When antiperovskite InNSc$_{3}$ is calculated with DFT (PBEsol), the crystal density is 5.09 g/cm^3, the signed distance to the hull of all other phases (positive above) is -138 meV atom⁻¹ and the density of states at the Fermi level is 0.46 per eV per atom.
We ran DFT (r2SCAN) on monoclinic FePd$_{13}$ [C2/m] and found that its crystal density is 11.22 g/cm^3, its signed distance to the hull of all other phases (positive above) is 100 meV atom⁻¹, its cohesive energy (E$_{coh}$) is 4.10 eV per atom and its density of states at the Fermi level is 1.00 per eV per atom.
When orthorhombic BiCdNa [Pnma] is calculated with DFT (PBEsol), the crystal density is 6.78 g/cm^3, the signed distance to the hull of all other phases (positive above) is 11 meV atom⁻¹ and the density of states at the Fermi level is 0.06 per eV per atom.
When trigonal Ge$_{3}$SeTe$_{2}$ [P$\bar{3}$m1] is calculated with r²SCAN+rVV10, the crystal density is 6.21 g/cm^3, the signed distance to the hull of all other phases (positive above) is 64 meV atom⁻¹ and the cohesive energy (E$_{coh}$) is 3.38 eV per atom.
In experiments on HfN (Fm-3m), the cohesive energy is 371 kcal/mol. In experiments on HfN (cubic, Fm-3m), the density is 13.84 g/cm³ (theoretical). When B1 HfN (no spin) is calculated with r²SCAN+rVV10, the crystal density is 13.90 g/cm^3, the cohesive energy (E$_{coh}$) is 7.76 eV per atom and the density of states at the Fermi level is 0.294 per eV per atom.
When orthorhombic AgGaHg$_{2}$S$_{4}$ [Pmn2$_{1}$] is calculated with r²SCAN+rVV10, the crystal density is 6.28 g/cm^3, the signed distance to the hull of all other phases (positive above) is 23 meV atom⁻¹ and the cohesive energy (E$_{coh}$) is 2.91 eV per atom.
We ran DFT (r2SCAN) on orthorhombic AsBiMg$_{2}$O$_{6}$ [Cmcm] and found that its crystal density is 5.44 g/cm^3, its signed distance to the hull of all other phases (positive above) is 12 meV atom⁻¹ and its cohesive energy (E$_{coh}$) is 4.64 eV per atom.
When tetragonal Cu$_{3}$Ga$_{2}$Pd$_{4}$ [I4/mmm] is calculated with DFT (r2SCAN), the crystal density is 10.34 g/cm^3, the signed distance to the hull of all other phases (positive above) is 56 meV atom⁻¹, the cohesive energy (E$_{coh}$) is 4.14 eV per atom and the density of states at the Fermi level is 0.29 per eV per atom.
When tetragonal CdIn$_{2}$Ru [P4$_{2}$/mnm] is calculated with r²SCAN+rVV10, the crystal density is 8.42 g/cm^3, the signed distance to the hull of all other phases (positive above) is 56 meV atom⁻¹, the cohesive energy (E$_{coh}$) is 3.43 eV per atom and the density of states at the Fermi level is 0.47 per eV per atom.
We ran DFT (r2SCAN) on tetragonal NbSbSc [I4/mmm] and found that its crystal density is 6.78 g/cm^3, its signed distance to the hull of all other phases (positive above) is 34 meV atom⁻¹, its cohesive energy (E$_{coh}$) is 5.05 eV per atom and its density of states at the Fermi level is 0.59 per eV per atom.
In experiments on AsRuS (P21/c), the density is 7.08 g/cm³ (ruarsite). When ruarsite (AsRuS) is calculated with r²SCAN+rVV10, the crystal density is 7.15 g/cm^3, the signed distance to the hull of all other phases (positive above) is -17 meV atom⁻¹ and the cohesive energy (E$_{coh}$) is 4.90 eV per atom.
We ran r²SCAN+rVV10 on tetragonal CdMg$_{2}$S$_{4}$Zn [I$\bar{4}$2m] and found that its crystal density is 3.31 g/cm^3, its signed distance to the hull of all other phases (positive above) is 36 meV atom⁻¹ and its cohesive energy (E$_{coh}$) is 3.62 eV per atom.
We ran DFT (r2SCAN) on orthorhombic GeNiY [Pnma] and found that its crystal density is 6.91 g/cm^3, its signed distance to the hull of all other phases (positive above) is -35 meV atom⁻¹, its cohesive energy (E$_{coh}$) is 5.05 eV per atom and its density of states at the Fermi level is 0.54 per eV per atom.
When tetragonal AlCuSe$_{4}$Zn$_{2}$ [I$\bar{4}$2m] is calculated with DFT (r2SCAN), the crystal density is 5.04 g/cm^3, the signed distance to the hull of all other phases (positive above) is -1 meV atom⁻¹ and the cohesive energy (E$_{coh}$) is 3.37 eV per atom.
Experimentally, Te2Ti (P-3m1) has a density of 6.34 g/cm³ (hexagonal). We ran vdW-DF-cx on CdI2-type Te$_{2}$Ti and found that its crystal density is 6.52 g/cm^3, its signed distance to the hull of all other phases (positive above) is -26 meV atom⁻¹ and its density of states at the Fermi level is 0.50 per eV per atom.
We ran r²SCAN+rVV10 on CF4 [C2/c] and found that its crystal density is 2.46 g/cm^3, its signed distance to the hull of all other phases (positive above) is -1145 meV atom⁻¹ and its cohesive energy (E$_{coh}$) is 4.29 eV per atom.
We ran DFT (r2SCAN) on Cu3Be [P4/mmm] and found that its crystal density is 7.90 g/cm^3, its signed distance to the hull of all other phases (positive above) is 11 meV atom⁻¹, its cohesive energy (E$_{coh}$) is 3.92 eV per atom and its density of states at the Fermi level is 0.27 per eV per atom.
When orthorhombic Cu$_{3}$Er$_{2}$RbSe$_{5}$ [Cmcm] is calculated with r²SCAN+rVV10, the crystal density is 6.79 g/cm^3 and the signed distance to the hull of all other phases (positive above) is 1 meV atom⁻¹.
When rhombohedral HfN$_{4}$Sc$_{4}$ [R$\bar{3}$m] is calculated with DFT (r2SCAN), the crystal density is 5.91 g/cm^3, the signed distance to the hull of all other phases (positive above) is 47 meV atom⁻¹, the cohesive energy (E$_{coh}$) is 6.53 eV per atom and the density of states at the Fermi level is 0.36 per eV per atom.
We ran DFT (r2SCAN) on tetragonal AgAlCd$_{2}$Se$_{4}$ [I$\bar{4}$2m] and found that its crystal density is 5.26 g/cm^3, its signed distance to the hull of all other phases (positive above) is -1 meV atom⁻¹ and its cohesive energy (E$_{coh}$) is 3.10 eV per atom.
When tetragonal GeMgPr [I4/mmm] is calculated with DFT (r2SCAN), the crystal density is 5.38 g/cm^3, the signed distance to the hull of all other phases (positive above) is -20 meV atom⁻¹ and the density of states at the Fermi level is 0.50 per eV per atom.
We ran r²SCAN+U on CoIn7V8O28 [P1] and found that its crystal density is 4.87 g/cm^3 and its signed distance to the hull of all other phases (positive above) is 26 meV atom⁻¹.
When chalcopyrite GaInP$_{2}$ [I$\bar{4}$2d] is calculated with DFT (r2SCAN), the crystal density is 4.48 g/cm^3, the signed distance to the hull of all other phases (positive above) is 12 meV atom⁻¹ and the cohesive energy (E$_{coh}$) is 3.44 eV per atom.
We ran r²SCAN+rVV10 on Heusler Ni$_{2}$ScSn and found that its crystal density is 7.88 g/cm^3, its signed distance to the hull of all other phases (positive above) is -2 meV atom⁻¹, its cohesive energy (E$_{coh}$) is 4.93 eV per atom and its density of states at the Fermi level is 0.56 per eV per atom.
When YGa3N4 [Cm] is calculated with DFT (r2SCAN), the crystal density is 5.66 g/cm^3 and the signed distance to the hull of all other phases (positive above) is 220 meV atom⁻¹.
We ran r²SCAN+rVV10 on LiSc3Te4 [I4/mmm] and found that its crystal density is 5.39 g/cm^3, its signed distance to the hull of all other phases (positive above) is 40 meV atom⁻¹, its cohesive energy (E$_{coh}$) is 4.38 eV per atom and its density of states at the Fermi level is 0.52 per eV per atom.
We ran r²SCAN+D4 on rhombohedral CY$_{3}$ [R$\bar{3}$m] and found that its crystal density is 4.48 g/cm^3, its signed distance to the hull of all other phases (positive above) is 55 meV atom⁻¹ and its density of states at the Fermi level is 0.55 per eV per atom.
When monoclinic Sc$_{3}$SeTe$_{2}$ [C2/m] is calculated with r²SCAN+rVV10, the crystal density is 5.54 g/cm^3, the signed distance to the hull of all other phases (positive above) is 64 meV atom⁻¹, the cohesive energy (E$_{coh}$) is 4.88 eV per atom and the density of states at the Fermi level is 0.40 per eV per atom.
When Zn3Ta2O8 [C2/c] is calculated with DFT (r2SCAN), the crystal density is 7.14 g/cm^3, the signed distance to the hull of all other phases (positive above) is 0 meV atom⁻¹ and the cohesive energy (E$_{coh}$) is 5.72 eV per atom.
When monoclinic La$_{2}$MgNbO$_{6}$ [P2$_{1}$/c] is calculated with DFT (r2SCAN), the crystal density is 6.35 g/cm^3, the signed distance to the hull of all other phases (positive above) is 32 meV atom⁻¹ and the cohesive energy (E$_{coh}$) is 6.64 eV per atom.
We ran DFT (r2SCAN) on trigonal AlCCrV [P$\bar{3}$m1] and found that its crystal density is 5.08 g/cm^3, its signed distance to the hull of all other phases (positive above) is 75 meV atom⁻¹, its cohesive energy (E$_{coh}$) is 5.19 eV per atom and its density of states at the Fermi level is 0.66 per eV per atom.
We ran r²SCAN+rVV10 on rhombohedral HoSbTe$_{3}$ [R3m] and found that its crystal density is 6.73 g/cm^3 and its signed distance to the hull of all other phases (positive above) is 27 meV atom⁻¹.